Within ωB97M-V//ωB97X-D3(BJ), the gas-phase dissociation ReO(NMe2)⁺ → Re(NMe2) + O⁺ (remark: not checked against measurements) is found to have a 0 K dissociation energy of 13.06 eV.

the gas-phase dissociation α-terpinene⁺ → C7H9 (SMILES CC1=CC=[C]CC1) + iPr⁺ (parent molecule: 1-isopropyl-4-methyl-1,3-cyclohexadiene) was studied in ωB97M-V//ωB97X-D3(BJ) (remark: not checked against measurements), where its 0 K dissociation energy equals 4.24 eV.

the gas-phase dissociation Mn(MeCp)(CO)3⁺ → Mn(CO)3 + MeCp⁺ was studied in ωB97M-V//ωB97X-D3(BJ) (remark: not checked against measurements; the double hybrid and the other functionals disagree; a ground state's spin is unsure), where its 0 K dissociation energy equals 5.40 eV.

the gas-phase dissociation W(CO)5(CNMe)⁺ → W(CO)5 + CNMe⁺ (CNMe: methyl isocyanide) was studied in ωB97M-V//ωB97X-D3(BJ) (remark: not checked against measurements; far from the other functionals), where its 0 K dissociation energy equals 6.33 eV.

Within ωB97M-V//ωB97X-D3(BJ), the gas-phase dissociation Ni(CO)2(SMe2)⁺ → Ni(CO)2⁺ + Me2S (remark: not checked against measurements; far from the other functionals; the double hybrid and the other functionals disagree) is found to have a 0 K dissociation energy of 1.74 eV.

the gas-phase dissociation OsI4⁺ → OsI3⁺ + I was studied in ωB97M-V//ωB97X-D3(BJ) (remark: not checked against measurements; the ion may have a lower form), where its 0 K dissociation energy equals 1.80 eV.

Within ωB97M-V//ωB97X-D3(BJ), F⁺ elimination from SF2⁺ in vacuum to yield SF (remark: not checked against measurements) is found to have a 0 K dissociation energy of 11.33 eV.

the gas-phase fragmentation [Sc(NH2)3]⁺ → [Sc(NH2)2]⁺ + NH2 was studied in ωB97M-V//ωB97X-D3(BJ) (remark: not checked against measurements), where its 0 K dissociation energy equals 1.71 eV.

removal of one neutral fluorine atom from gaseous HfHF3⁻ to leave HfHF2⁻ was studied in ωB97M-V//ωB97X-D3(BJ) (remark: not checked against measurements), where its 0 K dissociation energy equals 6.48 eV.

the gas-phase dissociation Sn(SiH3)2⁺ (rearranged) → Sn(SiH3) + SiH3⁺ was studied in ωB97M-V//ωB97X-D3(BJ) (remark: not checked against measurements), where its 0 K dissociation energy equals 2.82 eV.

Within ωB97M-V//ωB97X-D3(BJ), the gas-phase dissociation GeMe3Cl⁻ (in loosely held pieces) → GeMe2Cl⁻ + CH3 (remark: not checked against measurements; the ion is at best metastable; a dipole-bound anion wouldn't show in this basis) is found to have a 0 K dissociation energy of 0.94 eV.

the gas-phase dissociation NiCl2(NHMe2)⁺ (in loosely held pieces) → NiCl(NHMe2)⁺ + Cl was studied in ωB97M-V//ωB97X-D3(BJ) (remark: not checked against measurements; a ground state's spin is unsure), where its 0 K dissociation energy equals 1.62 eV.

Within ωB97M-V//ωB97X-D3(BJ), the breakup of the free negative ion ReO3Br⁻ into ReO3 and Br⁻ fragments (remark: not checked against measurements) is found to have a 0 K dissociation energy of 2.30 eV.

Within ωB97M-V//ωB97X-D3(BJ), the gas-phase dissociation MoCp(OH)2⁻ → Mo(OH)2⁻ + Cp (remark: not checked against measurements) is found to have a 0 K dissociation energy of 3.54 eV.

H⁺ elimination from CH2Cl⁺ in vacuum to yield CHCl was studied in ωB97M-V//ωB97X-D3(BJ) (remark: not checked against measurements; a ground state's spin is unsure), where its 0 K dissociation energy equals 9.08 eV.

the gas-phase dissociation ZrCl3(NHtBu)⁻ → ZrCl2(NHtBu) + Cl⁻ was studied in ωB97M-V//ωB97X-D3(BJ) (remark: not checked against measurements), where its 0 K dissociation energy equals 2.51 eV.